* splitting of surface-bound HI into hydrogen and iodine adatoms on the (111) face of rhodium precovered with 11.9 fluorine atoms per square nanometer, slab area 1.01 × 10⁻¹⁴ cm² per cell: harmonic transition-state theory on r2SCAN+rVV10//rev-vdW-DF2 (remark: the same calculation in rev-vdW-DF2 missed its lab check on clean surfaces' barriers; no saddle, as the path falls straight to the products; the slab's lower magnetic state isn't used) log₁₀(k_−1/s⁻¹), reverse step, per site with θ = 1 for each reacting adsorbate, T = 300 °C 7.6
* *HCOOH → *CHOH + *O on CH₂CHCH₂*-precovered Ir(111), 2.9 CH₂CHCH₂* nm⁻², slab area 1.03 × 10⁻¹⁴ cm² per cell: harmonic transition-state theory on RPBE//rev-vdW-DF2 log₁₀(k_−1/s⁻¹), reverse step, per site with θ = 1 for each reacting adsorbate, T = 300 °C 6.6
* bond scission in SiI₃CH₃* giving CH₃* and SiI₃* on C49-TiSi₂(021) terminated by Si atoms (lattice constants a < c < b): harmonic transition-state theory on rev-vdW-DF2 (remark: this method missed its lab check on barriers; the surface itself rearranges; an adsorbate has partly split; a lower path, on which other bonds change too, may exist; only an estimate, as no saddle converged) log₁₀(k_−1/s⁻¹), reverse step, per site with θ = 1 for each reacting adsorbate, T = 300 °C -2.5
* SiI₃(ads) → SiI₂(ads) + I(ads) on NiSi(010) (Ni/Si termination, b < a < c): harmonic transition-state theory on optB88-vdW//rev-vdW-DF2 (remark: the same calculation in rev-vdW-DF2 missed its lab check on barriers) log₁₀(k_−1/s⁻¹), reverse step, per site with θ = 1 for each reacting adsorbate, T = 300 °C 5.3
* the reaction BH3* → BH2* + H* on Ru(0001) precovered with 11.8 F per nm², 1.02 nm² cell: harmonic transition-state theory on r2SCAN+rVV10//rev-vdW-DF2 (remark: the same calculation in rev-vdW-DF2 missed its lab check on clean surfaces' barriers; the barrier may be too high, as the path starts above the reactants' lowest state) log₁₀(k_−1/s⁻¹), reverse step, per site with θ = 1 for each reacting adsorbate, T = 300 °C 9.9
* cleavage of CH₂CCHNH* into CH₂CCHN* and H* on the Al/Cu-terminated (101) surface of θ-phase CuAl₂: harmonic transition-state theory on RPBE//rev-vdW-DF2 (remark: the surface itself rearranges) log₁₀(k_−1/s⁻¹), reverse step, per site with θ = 1 for each reacting adsorbate, T = 300 °C 1.8